Calculated properties

formula	space group	system	theory	remark	result	measured
trigonal CaCd5As4	P-3m1	-	HSE06	doubtful	calculated min. direct gap 0.366 eV	-
tetragonal Ag2ZnSiO4	I-4	-	AM05	-	calculated min. direct gap 0.815 eV	-
tetragonal Sr4SbPBr2	I-4m2	at 4 GPa	mBEEF	-	calculated min. direct gap 1.507 eV	-
tetragonal LiGaSnS4	I-4	-	HSE06	-	calculated min. direct gap 3.372 eV; harmonic mean of the directional hole effective masses 0.756 m_0	-
hexagonal Mg2LaHgP3	P63/mmc	-	PBE0	-	calculated min. direct gap 1.291 eV	-
cubic NbRhGe	F-43m	-	r2SCAN	-	calculated min. direct gap 1.287 eV	-
orthorhombic Bi4Se3O4	Amm2	-3.6% biaxial strain in the (010) plane	LDA	-	calculated min. direct gap 1.025 eV	-
orthorhombic ordered Ge0.25Si0.75	Cmcm	-2.25% biaxial strain in the (001) plane, other dimensions held	r2SCAN0	-	calculated min. direct gap 1.665 eV	-
hexagonal K3Sb	P63/mmc	-	r2SCAN50	-	calculated min. direct gap 2.636 eV	band gap = 1.1 eV (α)
tetragonal Rb2CaCl2I2	I4/mmm	+2% biaxial strain in the (001) plane, other dimensions held	DD-RSH-CAM	-	calculated min. direct gap 6.780 eV	-
orthorhombic Al4P2AsSb	Amm2	+0.75% biaxial strain in the (001) plane	MGGAC	-	calculated min. direct gap 1.427 eV	-
rhombohedral ordered Mg0.75Cd0.25Se	R-3m	on the lattice of Mg3ZnSe4	HSE06	-	calculated min. direct gap 2.452 eV	-